First-principles data

substrate-free HfO2 film with a thickness of 8 cation layers, cut parallel to the (011) plane of the polar Pca21 crystal, polar axis along c, 4 H2O adsorbed on each surface and 1 H⁺ transferred from the positive to the negative surface per 37 Å² cell by r2SCAN+rVV10 (remark: not checked against measurements) -> percentage change from bulk in the separation of cation layers 4 and 5 (labelled from the positively polarised face) 0.7 %, percentage change from bulk in the separation of cation layers 5 and 6 (labelled from the positively polarised face) -0.5 %, percentage change from bulk in the separation of cation layers 6 and 7 (labelled from the positively polarised face) 1.4 %